| Formula | Symmetry | Case | Theory | Sn isomer shift relative to CaSnO3 or SnO2 [mm/s] | tin quadrupole splitting Δ [mm/s] | Principal EFG component Vzz at the Sn site [×10²¹ V/m²] | EFG asymmetry parameter η at the Sn site |
|---|---|---|---|---|---|---|---|
| Pd2CuSn | Pmmn | 119Sn Mössbauer spectroscopy | r²SCAN | 1.41 | -0.29 | 3.45 | 0.02 |
| TaRh6Sn | P4/mmm | 119Sn Mössbauer spectroscopy | r²SCAN | 1.51 | -0.24 | 2.88 | 0.00 |
| SrZnSn | P63/mmc | 119Sn Mössbauer spectroscopy | r²SCAN | 1.75 | 0.38 | -4.53 | 0.00 |
| HfCoNiSn | F-43m | 119Sn Mössbauer spectroscopy | r²SCAN | 1.17 | 0.15 | -1.77 | 0.00 |
| CaCu9Sn4 | I4/mcm | 119Sn Mössbauer spectroscopy | r²SCAN | 1.61 | -1.00 | 10.6 | 0.93 |
| NiSn(PO4)2 | P21/m | 119Sn Mössbauer spectrum | r²SCAN | -0.07 | 0.69 | 7.18 | 1 |
| Ti3SnC | Cmcm | 119Sn Mössbauer spectroscopy | r²SCAN | 1.76 | -1.74 | 20.4 | 0.44 |
| Sr8In2Sn | C2/m | 119Sn Mössbauer spectrum | r²SCAN | 1.97 | -0.59 | 6.52 | 0.79 |
| Zr4NiSn | P4/mcc | 119Sn Mössbauer spectroscopy | r²SCAN | 1.74 | -1.50 | 18.1 | 0.00 |
| Mg3In4Sn | C2/m | 119Sn Mössbauer spectroscopy | r²SCAN | 2.46 | 0.77 | -9.23 | 0.07 |
| Sn2OBrF | Cmme | 119Sn Mössbauer spectroscopy | r²SCAN | 3.88 | 1.63 | -18.4 | 0.64 |
| Ti3Al2Sn | Cmmm | 119Sn Mössbauer spectrum | r²SCAN | 1.54 | 1.17 | -14.0 | 0.24 |